tetragonal Hf3Au4 (I4/mmm) | PET-OMAD-S (machine-learned potential) | V/N: 18 Å^3/atom
HfPdAgAl (F-43m), Ge substituting for Al, 1 in 8 | HSE06 | ΔE_sub: 0.6 eV